Compound; Symmetry; System; Method; Remark; Result
HfSn3S5Se3; Pm, No. 6; two-dimensional crystal, 1 layer; r²SCAN+D3(BJ); -; hole effective mass (harmonic mean over directions) 0.321 m₀
HfRhGe; P-62m; -; HSE06; doubtful: it includes the strain energy of another functional's geometry; formation enthalpy -1.05 eV per atom
Ta4Co5Sb5; I-4, No. 82; iron substitutional on cobalt (7-fold site), 1 in 10; B1WC; -; "calculated width of the largest electronic gap close to EF 1.461 eV; calculated energy gap between occupied and unoccupied states 1.461 eV; total spin moment ms of the cell 1 μB; highest spin magnetic moment among all atomic sites 1.366 μB"
InGaAsSb; Pmm2, No. 25; neutral indium on the arsenic site (site 3 of 3), 24-atom cell; LDA; doubtful; total spin moment ms of the cell 0.000 μB
LiAgAl2Se4; I-4, No. 82; neutral aluminum monovacancy (site 2 of 2), 32-atom cell, from the pure elements; SevenNet-l3i5 (machine-learned potential); -; formation energy E_f 3.92 eV
KH2NiPO5; Pmn21; (100) surface, 11.0 Å film; LDA; -; highest spin magnetic moment among all atomic sites 1.579 μB
Ba2Pd6CuP; R-3m, No. 166; -; HISS; -; calculated E_gap 0.00 eV
Y2CuGe6; Amm2, No. 38; (010)-oriented surface, 6.0 Å film; PBEsol; -; "mean nearest-neighbour (NN) spacing 2.549 Å; film thickness (nucleus to nucleus) 4.377 Å; separation of the closest pair of atoms 2.327 Å"
Ta6Mo5Co; Immm, No. 71; -; PBEsol; -; K0 245 GPa
MgRhCo2C; P4/mmm, No. 123; neutral carbon on the cobalt site, 30-atom cell, from the pure elements; HSE06; doubtful: it includes the strain energy of another functional's geometry; formation energy E_f 1.91 eV
Mo3WS8; Imm2, No. 44; -; PBEsol+DMFT; -; "long-time d-shell moment in the paramagnet (maximum over sites) 0.035 μB; largest instantaneous d-shell moment m_inst 1.725 μB"
MgMnF4; C2/c, No. 15; (110)-oriented surface, 9.2 Å film; PBEsol; -; E_vac − E_CBM 2.69 eV